DFT results

low-density amorphous InGaZnO₄ (4.75 g/cm³), In atom (neighbours O at 2.04, 2.06, 2.20 and 2.25 Å; nearest metal In at 3.26 Å; 2.31 Å from the defect) with the most spin in its sphere at an O vacancy (charge +1; the missing O was bonded to 3 In; nearest metals In at 2.1 Å, In at 2.3 Å, In at 2.5 Å, Ga at 3.2 Å and Zn at 3.6 Å) | r2SCAN (remark: not checked against measurements; a learned potential made the glass; it may ionize in a larger cell; this method's Ga and In couplings were 30 to 70% too small in two measured radicals; the isotropic part lacks core polarization; this form is never the stable one in HSE06) | ¹¹⁵In hyperfine tensor average (A_xx + A_yy + A_zz)/3 1511 MHz | principal value of A(¹¹⁵In) with the smallest magnitude 1499 MHz | principal ¹¹⁵In hyperfine coupling constant of intermediate magnitude 1503 MHz | ¹¹⁵In HFCC (largest-magnitude principal component) 1530 MHz